Calculations on ordered Sn0.125Ge0.75Si0.125 [P3m1, no. 156] (under uniaxial strain of +3% in the [0001] direction, other dimensions fixed) with GFN1-xTB (tight binding) yield a strain energy Es of 8.427 meV/atom and a uniaxial tensile stress (negative in compression) of 3.490 GPa.